r²SCAN gives orthorhombic YNi₅B₂ [No. 71] a Ni–B nearest-neighbor distance of 1.99 Å and an Y–B nearest-neighbor distance of 2.79 Å.
r²SCAN predicts that hexagonal TaMnGe [No. 189] has a second-order elastic constant C11 of 265 GPa, a second-order elastic constant C12 of 85.9 GPa, a second-order elastic constant C13 of 127 GPa, a second-order elastic constant C33 of 231 GPa and a second-order elastic constant C44 of 135 GPa.
r²SCAN predicts that hexagonal SrIn₂ [No. 194] has an unscreened plasma frequency of 1.53 eV, a Fermi-surface rms average of vF of 5.07 ×10⁵ m/s, an interconnect figure of merit ρλ of 113 ×10⁻¹⁶ Ω m², a minimum plasma frequency of 1.09 eV, an ωp,max of 1.71 eV and a ρλ product along the best axis of 92.7 ×10⁻¹⁶ Ω m².
r²SCAN predicts that rhombohedral Co₃AuSi₆ [No. 166] has a mean imaginary part of the interband dielectric function from 800 to 2500 nm of 21.
r²SCAN gives orthorhombic FeGaAl [No. 47] a total magnetic moment per atom of 0.00 μB/atom.
HSE predicts that CaLa3Y3Se8 [R-3m] has a computed electronic band gap of 0.00 eV.
r2SCAN+rVV10 gives monoclinic Sr₂LaAgTe₄ [No. 10] an Ag–Te nearest-neighbor distance of 3.15 Å, a La–Te nearest-neighbor distance of 3.21 Å and a Sr–Te nearest-neighbor distance of 3.28 Å.
r²SCAN predicts that Cu2SnO3 [Imm2] has an unscreened plasma frequency of 0.90 eV, a Fermi-surface rms average of vF of 1.49 ×10⁵ m/s, an interconnect figure of merit ρλ of 108 ×10⁻¹⁶ Ω m², a minimum plasma frequency of 0.82 eV, an ωp,max of 1.00 eV and a ρλ product along the best axis of 74.5 ×10⁻¹⁶ Ω m².